At the a mean-field microkinetic model on RPBE//rev-vdW-DF2 (worse than guessing on published processes) level, thermal ALD of PtSi on Si-terminated PtSi(011) (axes b < a < c) from Pt(CH3)2(cod), then SiH4 (doses: 10 Pa for 2 s then 100 Pa for 10 s, with 5 s purges, cod: 1,5-cyclooctadiene) (remark: this model missed its lab check; growth from the precursor alone may be false; the model has no sink for the precursor's carbon, so any that stays limits growth; saturation is unsure, as dense layers rebuild the surface; no growth of PtSi, with solid SiC favoured; that may be false, as this functional puts deposition too far uphill) shows a net number of Pt atoms deposited per unit area per cycle at 100 °C of 0.00 atoms/nm² and a net number of Si atoms deposited per unit area per cycle at 100 °C of 0.00 atoms/nm².